CH3CHC(C)O on the (10-15) surface of ruthenium was studied in rev-vdW-DF2 (remark: this method missed its lab check), where its E_form (ref. CH4(g), H2O(g), H2(g)) equals 2.43 eV.